First-principles data

P replacing Si at the (114)[1-10] STGB in C11b MoSi2, replacing the least crowded silicon atom, one solute atom for every 0.81 nm²
functional: r2SCAN meta-GGA
remark: not checked against measurements
solute binding energy relative to a substitutional site in bulk MoSi2, negative if bound: -0.31 eV

Si substituting for Mo at the coincidence interface of tetragonal MoSi2(110) with Si-terminated 3C-SiC(111), one antisite atom per 0.71 nm², 4:9 coincidence of surface cells, 0.1° rotation, SiC strained by -2% and -2.3%
functional: r2SCAN meta-GGA
remark: not checked against measurements; an idealized interface, with no sites tried inside the SiC
ΔE_seg for the lowest-energy segregation site, bulk MoSi2 substitutional reference (negative = attractive): -3.36 eV

Si-site As at the commensurate tetragonal MoSi2(110)/TiN(111) heterointerface, Ti-terminated on the TiN side, area per solute 0.71 nm², supercell with 4:9 surface cells, rotation angle 0.1°, in-plane strains in TiN of 0.9% and 0.6%
functional: r2SCAN meta-GGA
remark: not checked against measurements; an idealized interface, with no sites tried inside the TiN
ΔE_seg for the lowest-energy segregation site, bulk MoSi2 substitutional reference (negative = attractive): -0.41 eV

P substituting for Mo at the coincidence interface of tetragonal MoSi2(110) with Ti(0001), one solute atom per 0.71 nm², matched at 4:9 surface cells, rotated by 0.1°, Ti strained by 2.8% and 2.5%
functional: r2SCAN meta-GGA
remark: not checked against measurements; an idealized interface, with no sites tried inside the Ti
ΔE_seg for the lowest-energy segregation site, bulk MoSi2 substitutional reference (negative = attractive): -5.23 eV